First-principles data

[PBE0-D3(BJ)] gas-phase reaction Pd(dmae)2 → Pd(dmae) + dmae, dmae: 2-dimethylaminoethoxo: Pd-O distance to the leaving ligand in the reactant = 1.988 Å, Pd-N distance to the leaving ligand in the reactant = 2.057 Å, total Wiberg-Mayer bond order to the leaving ligand = 0.84, Bader charge on the leaving ligand in the reactant = -0.40 e, electronic dissociation energy to unrelaxed fragments = 440 kJ/mol
[CCSD(T)//ωB97X-D3(BJ)] gas-phase dissociative ionization e⁻ + AlCl2(NEtMe) → AlCl2⁺ + NEtMe + 2 e⁻ (remark: not checked against measurements): thermochemical threshold energy at 0 K = 11.88 eV
[r2SCAN ΔSCF] amorphous oxide of In and Ga in the atomic ratio 1:5, Ga atom (with a share of the trapped electrons; neighbours O at 1.87, 1.95 and 2.02 Å; nearest metal Ga at 2.56 Å; 1.48 Å from the defect) at an O vacancy (charge 0; the missing O was bonded to 3 Ga; nearest metals Ga at 1.5 Å, Ga at 1.6 Å, Ga at 2.3 Å, In at 3.1 Å and Ga at 3.4 Å) (remark: not checked against measurements; a learned potential made the glass): core-level Ga 2p binding-energy shift (relative to its element's mean in the defect-free film) = -0.32 eV
[scalar-relativistic r2SCAN] As–Br pair (neutral atoms, isolated), spin treatment: unrestricted, state: lowest found: net number of unpaired spins (2 Å apart) = 2, net number of unpaired spins (2.2 Å apart) = 2